Simulation summary

Task: estimate the rev-vdW-DF2 result for chlorine transfer to the surface (SiH3Cl* → SiH3* + Cl*) on Si-terminated TaSi2(10-12) with an initial Si adatom density of 11.8 nm⁻² (surface cell area 1.53 nm²).
Answer: d_TS(Si-Cl), breaking bond 2.34 Å, rigid-slab imaginary frequency at the first-order saddle point, given as a positive number 148 cm⁻¹, net Bader charge of the adsorbate at the transition state -0.14 e and ΔZPE‡ (forward) -0.02 eV